C3Ta2W2 [C2/m] by DFT-r2SCAN -> average DOS within approximately ±0.2 eV of the Fermi level 0.303 states/eV per atom, Hill shear modulus 173.4 GPa, modulus of elasticity (Hill average) 440.9 GPa, νH 0.271, longitudinal wave velocity of the polycrystalline aggregate 5.971 km s⁻¹, aggregate shear-wave velocity VS 3.348 km s⁻¹